Computed values

1. gas-phase DI channel e⁻ + RuO2F → 2e⁻ + RuO2⁺ + F: PBE0-D3(BJ)//ωB97X-D3(BJ) (remark: not checked against measurements) thermodynamic threshold (T = 0 K) 13.95 eV
2. hydroxylated α-quartz SiO2(0001) with 9.7 geminal silanols per nm², etch step (*O)2Si(OH)2 + HI(g) → (*O)2SiI(OH) + H2O(g) (HI replacing OH), 1.44 nm² surface cell: ωB97M-V//r2SCAN+rVV10 (remark: r2SCAN+rVV10 missed its lab check on barriers; a higher saddle may lie on the way; the saddle covers only a later part of the step) activation energy from the adsorbed state 1.20 eV, ETS − E_separated reactants 0.95 eV, Ea,overall (largest rise from any state to a later one, incl. desorption) 1.20 eV
3. graphene-supported Ni_4 cluster, lowest-energy structure found, unreacted with the surface: rev-vdW-DF2 (remark: the same calculation in r2SCAN+rVV10 missed its lab check; the program warned about an electronic state) mean adsorption energy per atom relative to free atoms (positive = exothermic) 2.69 eV
4. Mo(PhEt)2 adsorbed on Mo(321), PhEt: ethylbenzene: rev-vdW-DF2 (remark: this method missed its lab check on binding energies) G_ads (harmonic), 10 Pa, 200 °C -4.49 eV, G_ads (harmonic), 10 Pa, 300 °C -4.21 eV, G_ads (harmonic), 10 Pa, 400 °C -3.93 eV
5. the gas-phase dissociative ionization e⁻ + InF3(C2H4) → InF3⁺ + C2H4 + 2 e⁻: B2GP-PLYP-D3(BJ)//ωB97X-D3(BJ) (remark: not checked against measurements) thermodynamic threshold (T = 0 K) 13.95 eV
6. unsupported 7-cation-layer HfO2 (011) slab cleaved from the antipolar Pbca phase, hkl relative to a 10.0 Å × 5.2 Å × 5.0 Å cell, unpassivated: PBEsol on r2SCAN+rVV10 geometries (remark: not checked against measurements) specific surface energy (mean of both faces) 1.79 J/m2, total energy relative to the bulk m-phase (P21/c) 620.7 meV per cation, relative energy of the parent bulk polymorph, referenced to bulk monoclinic P21/c 42.3 meV per cation, absolute vacuum-level difference between the two surfaces 0.00 eV
7. amorphous Al2O3 with 7.2 OH per nm², reaction O-H* + ZnEt2 → O-ZnEt* + C2H6 (ZnEt2 = diethylzinc), 1.11 nm² cell: HSE06-D3(BJ)//r2SCAN+rVV10 (remark: not checked against measurements; one patch of a glass that a learned potential made; the slab has a lower form) reaction energy to the adsorbed products, relative to the separated reactants -2.31 eV, ΔEr for non-interacting reactants going to non-interacting products -2.00 eV, energy of desorption of the volatile product 0.31 eV
8. the gas-phase dissociative ionization e⁻ + PF4 → PF3 + F⁺ + 2 e⁻: PBE0-D3(BJ)//ωB97X-D3(BJ) (remark: not checked against measurements) thermodynamic threshold (T = 0 K) 19.90 eV
9. bare (111)-oriented iridium surface, C atom (bonded to H, 2 C and Pt, and to Ir of the surface) of intact adsorbed Pt(MeCp)Me3, surface coverage 0.98 nm⁻²: RPBE ΔSCF on r2SCAN+rVV10 geometries (remark: not checked against measurements) core-level C 1s binding-energy shift (relative to C bonded to H, 2 C and Pt in gaseous Pt(MeCp)Me3, 1.41, 1.43 and 2.33 Å from its heavy neighbours, after adding the adsorbate-free surface's work function) -0.51 eV
10. β-Ga2O3 (C2/m) with W on 4.17% of the Ga sites (1.6×10²¹ cm⁻³), periodic array of neutral dopants, site beside 6 O, at the undoped r2SCAN lattice, site symmetry m, no spin-orbit coupling: LAK on r2SCAN geometries (remark: not checked against measurements; dopant states pin the Fermi level, so the carrier count is an estimate) relative conduction band velocity at EF assuming one electron per dopant (doped over undoped, with the dopant-array band-folding correction) 0.99, unfolded CB spectral weight at EF assuming 1 e⁻ per dopant 97 %, tungsten admixture in the conduction band at the level reached if each dopant gave one electron 0.8 %, replaced-atom character of the undoped conduction band at the energy corresponding to a filling of one electron per dopant 2.1 %
11. HfF4(100), reaction Hf(NMe2)* + F* + HNMe2(g) → Hf(NMe2)2* + HF(g) at a top Hf atom (originally bonded to 6 F), 1.52 nm² cell: ωB97M-V//r2SCAN+rVV10 (remark: not checked against measurements; a state may be metastable) ligand uptake energy (negative = exothermic) 0.92 eV
12. GaF3(01-12) with a single GaF3 unit added, reaction Ga(acac)3* → Ga(acac)3(g) at the added Ga atom (originally bonded to 6 F), 2.01 nm² surface cell: RPBE//r2SCAN+rVV10 (remark: not checked against measurements; a state may be metastable; crowded by its periodic images) etch product desorption energy -1.25 eV
13. InGaZnO4 (P2/m), Li on Zn's site next to a vacancy of O, Ga and Zn ordered in rows, charge 0, spin 1/2, on the O site with 3 In and 1 Zn at a mean 2.12 Å, about Cs symmetry, nucleus: Li with 4 O at 1.91 to 2.00 Å, part of the defect, 3.93 Å from the atom with the most spin: r2SCAN on HSE06 geometries (remark: this charge is never the stable one) isotropic hyperfine constant a(⁷Li) -1.73 MHz, axial component b of the ⁷Li hyperfine tensor (A∥ = A_iso + 2b) 0.69 MHz, CQ(⁷Li) -0.17 MHz, net unpaired spin inside the atomic Voronoi polyhedron 0.037 electrons
14. amorphous 4:2:3 indium-gallium-zinc oxide, In atom (with a share of the trapped electrons; neighbours O at 2.04, 2.13, 2.21 and 2.25 Å; nearest metal In at 2.81 Å; 2.24 Å from the defect) at an O vacancy (charge 0; the missing O was bonded to 4 In; nearest metals In at 2.2 Å, In at 2.2 Å, In at 2.4 Å, In at 2.4 Å and In at 3.1 Å): HSE06 ΔSCF on r2SCAN geometries (remark: not checked against measurements; a learned potential made the glass) ΔBE(In 3d) relative to the In mean in the defect-free film -0.31 eV
15. HfAl (Cmcm, orthorhombic): RPBE (remark: not checked against measurements) unbound Schottky defect formation energy per f.u. 4.71 eV, energy to form two complementary antisites, unbound and far apart 2.38 eV, Hf Frenkel pair formation energy for well-separated defects 6.79 eV, Al Frenkel pair formation energy for well-separated defects 5.05 eV
16. W2CoB2 (Immm, orthorhombic), (101) single crystal, transport along [11-1], fully diffuse surface scattering (p = 0): r2SCAN + a Boltzmann size-effect model (remark: not checked against measurements; its bulk resistivity comes from a calculation that missed its lab check) resistivity of a 5 nm wide square wire at 295 K 46.6 micro-ohm cm, resistivity of a 10 nm wide square wire at 295 K 33.5 micro-ohm cm, resistivity of a 20 nm wide square wire at 295 K 27.0 micro-ohm cm
17. pair of neutral Sr and La atoms in vacuum, lowest-energy electronic solution found, vs. two non-interacting atoms: scalar-relativistic MP2 (remark: not checked against measurements) two-body interaction energy at 0.35 Å separation 8273.1 eV, two-body interaction energy at 0.4 Å separation 5661.0 eV, two-body interaction energy at 0.45 Å separation 4050.8 eV, two-body interaction energy at 0.6 Å separation 1737.5 eV, two-body interaction energy at 0.7 Å separation 1020.5 eV, two-body interaction energy at 0.8 Å separation 622.6 eV
18. t-phase HfO2 (P42/nmc) with 3.12% Ca (cation-site basis) and 1.56% compensating O vacancies (O-site basis), on a (001) polar-phase template at 0% epitaxial strain, in its own energetically favored orientation, one Hf31CaO63 quasirandom configuration: LDA (remark: the same calculation in r2SCAN+rVV10 missed its lab check) film energy relative to the polar orthorhombic phase (Pca2_1) film 56.2 meV per formula unit
19. Ti5Si3 (P63/mcm, hexagonal), vacancy-assisted aluminum migration, occupying the Ti lattice site, associated with a missing Ti atom: RPBE on r2SCAN geometries (remark: not checked against measurements) vacancy–solute binding energy, positive for attraction 0.18 eV
20. Si–Si bond cleavage in the silicon cluster model Si(SiH3)F2-SiH3 by HF and H3O⁺ in aqueous solution, 3 more waters included explicitly, 1 mol dm⁻³ etchant with its components already associated, proceeds associatively: LC-ωPBE-D3(BJ)/SMD//B3LYP-D4 (remark: this method missed its lab check) overall free-energy barrier ΔG‡ (25 °C, largest climb from the reactants or any earlier minimum) 125.5 kJ/mol, log10 k (Eyring, per bond, k in s⁻¹, 25 °C, 1 M preassociated etchant) -9.2
21. AlH2I(ads) on RuAl(100) with Al termination: detailed balance with unit sticking on RPBE//rev-vdW-DF2 (remark: the same calculation in rev-vdW-DF2 missed its lab check on binding energies) log10 of the rate constant for desorption in s⁻¹ at 200 °C -3.0, log10 of the rate constant for desorption in s⁻¹ at 300 °C 0.6, log10 of the rate constant for desorption in s⁻¹ at 400 °C 3.1
22. surface reaction HCHO_ads → HCO_ads + H_ads on single-crystal W(110): harmonic transition-state theory on r2SCAN+rVV10//rev-vdW-DF2 (remark: the same calculation in rev-vdW-DF2 missed its lab check on barriers) log10 of the rate constant of the forward reaction in s⁻¹ at 200 °C 10.5, log10 of the rate constant of the forward reaction in s⁻¹ at 300 °C 11.0, log10 of the rate constant of the forward reaction in s⁻¹ at 400 °C 11.4, log10 of the backward rate constant in site⁻¹ s⁻¹ at 300 °C and unit coverages 4.2, log10 of the reactive uptake coefficient per gas-surface collision at T = 300 °C 0.0
23. γ-InSe, selenium-site nitrogen (N_Se), Wyckoff 3a site with 3 In neighbours, mean distance 2.65 Å, chemical potentials set to the elemental phases: r2SCAN+rVV10 with HSE06 band edges (remark: not checked against measurements) E_form (EF at midgap) 2.70 eV, lowest-formation-energy charge state at midgap -1 e
24. a Ge dangling bond (backed by three O) near the interface of nitrided GeO2 on Ge(001), 5.1 Å into the amorphous GeO2 from interface 1: TASK (remark: one site in one model; the same calculation in HSE06 missed its lab check) energy of the 0/-1 charge transition level above the valence-band maximum of germanium 0.28 eV
25. Al(C2H5)Br adsorbed on Al-terminated Al3Ta(110): rev-vdW-DF2 (remark: this method missed its lab check) formation energy relative to Al(s), HBr(g), CH4(g) and H2(g) -0.79 eV
26. bimolecular surface reaction of RuCl2(CO)3 and BH2 adsorbates to RuCl(CO)3 and BH2Cl adsorbates on the (0001) face of ruthenium: r2SCAN+rVV10//rev-vdW-DF2 (remark: the same calculation in rev-vdW-DF2 missed its lab check; only an estimate, as no saddle converged) transition-state energy relative to the separately adsorbed reactants 0.47 eV
27. AlN (P63mc, hexagonal), hexagonal wurtzite, stretched by the same strain along both axes in (11-20), thickness unconstrained: r²SCAN (remark: not checked against measurements) ideal biaxial strength (first maximum of the true stress) 42.4 GPa, biaxial engineering strain ε_peak corresponding to the peak stress 16 %, ideal strength normalized by the biaxial modulus 0.098
28. the gas-phase reaction GaMe2Br → GaMeBr + Me: a collision-limit estimate on r2SCAN-D4//PBE0-D3(BJ) (remark: not checked against measurements) upper-bound log10 k(p→∞) at 200 °C, with k in s⁻¹ -13.2, upper-bound log10 k(p→∞) at 300 °C, with k in s⁻¹ -7.7, upper-bound log10 k(p→∞) at 400 °C, with k in s⁻¹ -3.8
29. gas-phase reaction Si(CH3)2(N(CH3)2)2 + SiF(OH)(OSiH3)2 → Si(CH3)2(N(CH3)2)(OSiF(OSiH3)2) + HN(CH3)2, second reactant: a molecular model of a silanol beside a fluoride; surface modeled: silica: PW6B95-D3(BJ)//ωB97X-D3(BJ) (remark: not checked against measurements) ΔH_rxn at 298 K -85.6 kJ/mol
30. reaction (Cp)* → cyclo[CCHCHCHCH]* + H* on Si-terminated ZrSi2(021) (axes c < a < b): harmonic transition-state theory on optB88-vdW//rev-vdW-DF2 (remark: the same calculation in rev-vdW-DF2 missed its lab check on barriers) log10 of the rate constant of the forward reaction in s⁻¹ at 200 °C 3.3, log10 of the rate constant of the forward reaction in s⁻¹ at 300 °C 5.1, log10 of the rate constant of the forward reaction in s⁻¹ at 400 °C 6.4, log10 of the backward rate constant in site⁻¹ s⁻¹ at 300 °C and unit coverages 0.8
31. amorphous gallium zinc oxide with an atomic Ga:Zn ratio of 2:1, Ga atom (bonded to 5 O; to 4 O without the defect; 2.50 Å from the defect) at interstitial H (charge -1; as a hydroxyl; nearest metals Ga at 2.4 Å, Ga at 2.4 Å, Ga at 2.5 Å, Ga at 2.5 Å and Ga at 2.6 Å): r²SCAN (remark: not checked against measurements; a learned potential made the glass; metals trap two of the electrons, and in HSE06 such forms are almost never as stable as charge +1; without the cell's charged background, about 0.2 eV higher per unit of positive charge; with the core hole its sign may differ) Ga 1s XPS binding energy shift (initial-state approximation) referenced to the mean of all Ga sites in the defect-free film -0.15 eV, change in the atom's initial-state Ga 1s binding energy on introducing the defect -0.45 eV
32. Si-I, substitutional scandium (Sc_Si), 0 charge state, S = 1/2, symmetry close to Cs: HSE (remark: sensitive to the k-mesh) total net spin on scandium atoms 0.18 electrons, total net spin on silicon atoms 0.82 electrons